First-principles data

We ran DFT-LDA on AlTe (Fm-3m) (under uniaxial strain of +0.75% in the [001] direction) and found that its softest optical mode frequency at q = 0 (negative if unstable) is 134.4 1/cm. We ran r2SCAN meta-GGA on ZnPbF$_{6}$ (R-3) and found that its static relative permittivity is 7.